Within r²SCAN, an O atom (bonded to 1 In and 3 Zn; 2.89 Å from the defect) at an O vacancy (charge 0; the missing O was bonded to 1 In and 2 Zn; nearest metals Zn at 1.4 Å, In at 1.7 Å, Zn at 1.8 Å, In at 3.2 Å and Zn at 3.5 Å) in amorphous InGaZnO$_{4}$ generated with a cooling rate of 270 K/ps (remark: not checked against measurements; a learned potential made the glass; the structure isn't a minimum in HSE06; with the core hole its sign may differ) is found to have a ΔE$_{B}$(O 1s, initial state) with respect to the pristine-film O average of -0.14 eV and an O 1s binding energy shift in the initial-state approximation, relative to the same atom without the defect of 0.12 eV.